Computed values

rhombohedral Al2Mg3S5Se (space group R3); DFT (PBEsol); formation energy: -1.21 eV per atom
Ti2TaNbCo4Al4 (space group Cm); vdW-DF-C09 (remark: doubtful: it includes the strain energy of another functional's geometry); formation energy: -0.34 eV per atom